DFT results

Formula, Symmetry, Case, Functional, Result
MnFeNiO4, Imma, at 5 GPa, PBEsol, largest Fe–ligand distance in the first coordination shell 1.881 Å; volume change -2.434 %
Fe₃NiB₂, #63, under biaxial strain of +1% in the (001) plane, r2SCAN, largest Fe–ligand distance in the first coordination shell 2.754 Å; strain perpendicular to the (001) plane -0.900 %
NiFe, C2/m, +0.75% biaxial strain in the (100) plane, PBE, largest Fe–ligand distance in the first coordination shell 2.582 Å; strain perpendicular to the (100) plane -0.470 %
ScFeRh, Imma, -3% biaxial strain in the (001) plane, PBE, largest Fe–ligand distance in the first coordination shell 2.544 Å; strain perpendicular to the (001) plane 3.219 %